Computed values

ordered Hf₀.₅Zr₀.₅Br₂Cl₂ (P2, monoclinic) by LDA (remark: doubtful: it includes the strain energy of another functional's geometry) → ΔH_mix relative to HfZrCl₈ (P2) and HfZrBr₈ (P2) 0.982 meV atom⁻¹